- Sn₃SiO₈ in Immm: MACE-MPA-0 (machine-learned potential) bulk elastic modulus 188 GPa
- intermetallic Fe₆PtPd₅ in P4/mmm: MACE-MPA-0 (machine-learned potential) bulk elastic modulus 173 GPa